Computed values

formula & symmetry & system & method & remark & result \\
\hline
CoP$_{2}$U & I4/mmm & - & PET-OMat-S (machine-learned potential) & - & average volume per atom 15 Å3/atom \\
W4IrRhAl6 & P-3m1 & - & PBEsol & - & density of states N(E) averaged over approximately E$_{F}$ ± 0.4 eV 0.419 states/eV per atom \\
AgCdPS$_{4}$ & I$\bar{4}$ & - & EV93 & - & m$_{h}$* (harmonic average over directions) 0.860 m0 \\
AuCoTi$_{4}$ & P4/mmm & - & LAK & - & density of states N(E) averaged over approximately E$_{F}$ ± 0.2 eV 0.529 states/eV per atom; spin polarization near the Fermi level 11.37 %; largest atomic spin magnetic moment 1.373 μB \\
CaCoGe & Pnma & external pressure of 6 GPa & PBEsol & - & density of states N(E) averaged over approximately E$_{F}$ ± 0.4 eV 0.704 states/eV per atom; arithmetic mean of the Voigt and Reuss shear moduli 55.83 GPa; E$_{VRH}$ 144.6 GPa; enthalpy relative to the P4/nmm phase 34.45 meV/atom; Poisson's ratio ν$_{H}$ in the Hill approximation 0.295; polycrystalline longitudinal sound velocity 5.672 km/s \\
AlMo$_{4}$Ti & C2/m & - & r2SCAN & - & density of states N(E) averaged over approximately E$_{F}$ ± 0.2 eV 0.765 states/eV per atom \\
Ti2TaIr & Ama2 & - & r2SCAN & - & average volume per atom 16 Å3/atom \\
YLuIn2Al4 & P4/mmm & - & MACE-MPA-0 (machine-learned potential) & - & formation energy -0.4 eV per atom \\
MnCu14Sn & P4/mmm & - & MACE-MPA-0 (machine-learned potential) & without LO-TO splitting & highest optical phonon frequency at Γ 235 cm-1 \\
CHf$_{2}$S MAX phase & P6$_{3}$/mmc & - & r2SCAN & - & average volume per atom 15 Å3/atom \\
CdI2-type hafnium ditelluride & - & under biaxial strain of -3.6% in the (0001) plane & LDA & - & calculated energy band gap 0.0 eV \\
TiNiCu2 & P21/m & +1% biaxial strain in the (001) plane, other dimensions held & HSE06 & - & density of states N(E) averaged over approximately E$_{F}$ ± 0.2 eV 0.306 states/eV per atom; energy relative to the unstrained structure 2.624 meV/atom; average in-plane stress (σ$_{xx}$ + σ$_{yy}$)/2 (tensile > 0) 3.292 GPa \\
Ge$_{6}$K & Cmcm & - & AM05 & doubtful: it includes the strain energy of another functional's geometry & formation energy -0.1 eV per atom \\
As$_{3}$Pd$_{4}$Sr$_{2}$ & I$\bar{4}$m2 & - & PET-OMat-S (machine-learned potential) & - & lowest ω$_{opt}$(Γ) (< 0 if imaginary) 54.58 cm-1 \\
Hg$_{2}$S$_{7}$Zn$_{5}$ & I$\bar{4}$m2 & - & PBEsol & - & electron band mass 0.13 m0 \\
Nb6C5As & P-31m & - & PBEsol & - & average volume per atom 12 Å3/atom \\
Ge$_{6}$PbSi & I$\bar{4}$ & - & PBEsol & - & density of states N(E) averaged over approximately E$_{F}$ ± 0.2 eV 0.034 states/eV per atom \\
Au$_{2}$Cd$_{3}$Y$_{3}$ & P$\bar{6}$2m & - & HSE06 & - & calculated energy band gap 0.0 eV \\
Cr$_{3}$Pt & Pm$\bar{3}$m & - & HSE06 & doubtful: it includes the strain energy of another functional's geometry & formation energy 0.9 eV per atom \\
CFeY$_{2}$ & Immm & ferromagnetic (110) planes stacked antiferromagnetically & r2SCAN & - & average volume per atom 21 Å3/atom \\
As$_{3}$Ca$_{2}$Cr & P$\bar{1}$ & - & r2SCAN & - & density of states N(E) averaged over approximately E$_{F}$ ± 0.4 eV 0.411 states/eV per atom; arithmetic mean of the Voigt and Reuss shear moduli 18.95 GPa; E$_{VRH}$ 49.87 GPa; Poisson's ratio ν$_{H}$ in the Hill approximation 0.316; polycrystalline longitudinal sound velocity 4.061 km/s; v$_{t}$ (polycrystal) 2.106 km/s \\
Co$_{2}$CrMoTi$_{4}$ & P4/mmm & - & vdW-DF-C09 & doubtful: it includes the strain energy of another functional's geometry & formation energy -0.2 eV per atom \\
CuFeTi$_{2}$ & P4/mmm & - & PBEsol+DMFT & - & calculated energy band gap 0.0 eV \\
ZnIn2SnO6 & R3 & - & r2SCAN & - & formation energy -1.8 eV per atom \\
LuTaSe4 & P2/c & - & HSE12s & - & calculated energy band gap 1.1 eV \\
Cr$_{3}$N$_{4}$Ta$_{4}$W & Amm2 & - & TASK & - & calculated energy band gap 0.0 eV \\
Cu$_{3}$FrK$_{2}$Sb$_{2}$ & R$\bar{3}$m & - & PET-MAD-S 1.6 (machine-learned potential) & - & average volume per atom 31 Å3/atom \\
cubic hafnium(IV) nitride & I$\bar{4}$3d & +2.4% [111] uniaxial strain & MGGAC & - & m$_{h}$* (harmonic average over directions) 0.550 m0 \\
Au2Ag2Ga & P4/mbm & -1% uniaxial strain along [110] & r²SCAN+rVV10 & - & density of states N(E) averaged over approximately E$_{F}$ ± 0.2 eV 0.301 states/eV per atom \\
C$_{4}$H$_{6}$N$_{4}$O$_{3}$Se$_{2}$ & P$\bar{1}$ & under biaxial strain of -0.8% in the (100) plane & HISS & - & calculated minimum direct band gap 4.637 eV \\
AgAu$_{3}$O$_{4}$ & P$\bar{1}$ & ordering with P$\bar{1}$ symmetry, 57% of pairs unlike & LDA & doubtful: it includes the strain energy of another functional's geometry & total energy minus that of the P$\bar{1}$ configuration in which 46% of pairs are unlike -8.719 meV/atom \\
Al$_{4}$As$_{3}$GaN$_{2}$ & I$\bar{4}$m2 & - & r2SCAN & doubtful & m$_{h}$* (harmonic average over directions) 0.437 m0 \\